HSE06 gives ZrPtPd2 intermetallic (P4/mmm) (remark: without LO-TO splitting) a maximum zone-center phonon frequency (no LO-TO splitting) of 196 cm^-1.
BEEF-vdW predicts that In3Al2AsSb4 (R3m) (remark: without LO-TO splitting) has a maximum zone-center phonon frequency (no LO-TO splitting) of 334 cm^-1.
PET-MAD-S 1.6 (machine-learned potential) predicts that Na2CdThTe4 (P2/m) (remark: without LO-TO splitting) has a maximum zone-center phonon frequency (no LO-TO splitting) of 168 cm^-1.
HSE06 gives Ca3AlN3 (P4/mmm) (remark: without LO-TO splitting) a maximum zone-center phonon frequency (no LO-TO splitting) of 1008 cm^-1.
r2SCAN predicts that the barium bismuth niobium oxide Ba2BiNbO6 (R-3) (remark: without LO-TO splitting) has a maximum zone-center phonon frequency (no LO-TO splitting) of 752 cm^-1.
PBEsol gives B3N2Sb (P3m1) (remark: without LO-TO splitting) a maximum zone-center phonon frequency (no LO-TO splitting) of 1035 cm^-1.
PET-MAD-S 1.6 (machine-learned potential) predicts that Al5Sb3Se3 (Pmm2) (remark: without LO-TO splitting) has a maximum zone-center phonon frequency (no LO-TO splitting) of 405 cm^-1.
r2SCAN gives the cesium cadmium gallium chloride CsCdGaCl6 (P312) (remark: without LO-TO splitting) a maximum zone-center phonon frequency (no LO-TO splitting) of 278 cm^-1.
PBEsol predicts that ZrTi2AgN (P4/mmm) (+2% uniaxial strain along [110]) (remark: without LO-TO splitting) has a maximum zone-center phonon frequency (no LO-TO splitting) of 618 cm^-1.
PBEsol gives YPt4In (F-43m) (remark: without LO-TO splitting) a maximum zone-center phonon frequency (no LO-TO splitting) of 247 cm^-1.
PET-OMat-S (machine-learned potential) gives B2 NiMn (Pm-3m) (+1.5% uniaxial strain along [001]) (remark: without LO-TO splitting) a maximum zone-center phonon frequency (no LO-TO splitting) of 244 cm^-1.
PBEsol gives Ti3AuN (Pm-3m) (+3% biaxial strain in the (001) plane, other dimensions held) (remark: without LO-TO splitting) a maximum zone-center phonon frequency (no LO-TO splitting) of 645 cm^-1.